Calculated properties

compound	symmetry	case	functional	remark	E_form [eV]
tetragonal Heusler SnRh2Fe	-	neutral Fe-on-Sn antisite (FeSn), 32-atom supercell, referenced to the pure elements	MS-B86bl	doubtful: it includes the strain energy of another functional's geometry	1.27
BaCu2GaS4	I-42m	neutral Ga-on-S antisite, 32-atom cell, from the pure elements	r2SCAN+SOC	doubtful: it includes the strain energy of another functional's geometry	1.90
W2LuKO8	C2/c	neutral O vacancy (VO) (site 2 of 4), 24-atom supercell, referenced to the pure elements	DFT (PBEsol)	-	5.87
BiPt2Sb	P-6m2	neutral Bi vacancy (VBi), 32-atom supercell, referenced to the pure elements	r2SCAN meta-GGA	-	1.83
BaAlBO3F2	P63/m	neutral O vacancy, 48-atom cell, from the pure elements	r2SCAN+rVV10	-	6.60
MoOBr4	I4	neutral Br interstitial, 30-atom cell, from the pure elements	rVV10	-	0.99
InAgSr6	C2/m	neutral interstitial In (In_i), 32-atom supercell, referenced to the pure elements	vdW-DF3-opt1	doubtful: it includes the strain energy of another functional's geometry	-0.70
Al3Ga3P4As2	P3m1	neutral As-on-Al antisite (AsAl) (site 1 of 3), 48-atom supercell, referenced to the pure elements	DFT-LDA	doubtful: it includes the strain energy of another functional's geometry	2.36
Zn5Cd3S5Se3	Cm	neutral Cu interstitial (Cu_i), 32-atom supercell, referenced to the pure elements	SevenNet-l3i5+D3(BJ) (machine-learned potential)	-	1.13
MoTiSeTe3	P-1	neutral Se vacancy (VSe), 24-atom supercell, referenced to the pure elements	r2SCAN+rVV10	-	2.47
NbTa4Ti3C4	P3m1	neutral Ti-on-Ta antisite (TiTa) (site 3 of 4), 48-atom supercell, referenced to the pure elements	PET-OMAD-S (machine-learned potential)	-	-0.17
Cs3K2AuAs2	R-3m	neutral Au-on-As antisite, 32-atom cell, from the pure elements	r2SCAN+D4	-	2.18
TiZr3As4	P3m1	neutral Zr vacancy (VZr) (site 2 of 3), 32-atom supercell, referenced to the pure elements	DFT (PBEsol)	doubtful	3.21
InScY2N4	Pmm2	neutral interstitial In (In_i), 32-atom supercell, referenced to the pure elements	r2SCAN+D3(BJ)-ATM	-	9.11
Hf10Ge7	P-31m	neutral Hf vacancy (VHf) (site 3 of 3), 34-atom simulation cell, Ge-rich chemical potentials	PET-MAD-S 1.6 (machine-learned potential)	-	1.63
Ga8P5As3	R3m	neutral P vacancy (VP) (site 5 of 5), 48-atom supercell, referenced to the pure elements	r2SCAN meta-GGA	-	3.85